Formula & Symmetry & System & Method & Remark & Result \\
\hline
PbRe$_3$ & P4mm, tetragonal & - & MACE-MPA-0 (machine-learned potential) & - & volume 17.8 Å³ per atom \\
ClHMg & P6$_3$/mmc, hexagonal & +0.75% isotropic strain within the (11$\bar{2}$0) plane & GLLB-SC & - & hole mass (harmonic mean over directions) 1.066 m_e \\
Mg$_2$Pb$_3$S$_2$Se$_3$ & Imm2, orthorhombic & [100] axis strained uniaxially by +0.75% & DFT-r2SCAN & - & mean electron mass 0.29 electron masses \\
LiRuSiV & F$\bar{4}$3m, cubic & - & DFT-r2SCAN & - & volume 12.5 Å³ per atom \\
Rh7Sn3 & C2/m & - & MACE-MPA-0 (machine-learned potential) & without LO-TO splitting & top optical phonon 209 cm⁻¹ \\
FeCu2Ga & Fm-3m & at 6 GPa & DFT (LDA) & - & net moment 0.60 μB per atom \\
ZnSnSCl2 & Cmcm & +0.8% uniaxial strain along [001] & rev-vdW-DF2 & - & energy relative to the unstrained cell 0.165 meV/atom; uniaxial stress, positive in tension 0.327 GPa \\
BiSnTe$_3$ & R$\bar{3}$, rhombohedral & - & HSE06+D3(BJ) & - & computed band gap 0.43 eV \\
PbMg2Zn2SeTe4 & Cm & - & DFT-HSE06 & - & computed band gap 1.90 eV \\
ordered Ge$_{6.5}$Si$_{0.5}$C & Cm, monoclinic & [001] axis strained uniaxially by -3% & DFT-PBEsol & - & volume 19.1 Å³ per atom \\
Sb$_2$SeTe$_2$ & R3m, rhombohedral & - & PET-OMat-S (machine-learned potential) & doubtful: it includes the strain energy of another functional's geometry & energy of formation -0.17 eV per atom \\
FeNiPd$_2$ & P4/mmm, tetragonal & -1% isotropic strain within the (001) plane & DFT-PBEsol & - & net moment 1.13 μB per atom \\